Simulation summary

Task: estimate the DFT-PBE result for monoclinic Mg5ZnO6 in #10 (-2.4% [001] uniaxial strain).
Answer: longest Mg–neighbour distance in the first coordination sphere 2.128 Å and average transverse strain 0.451 %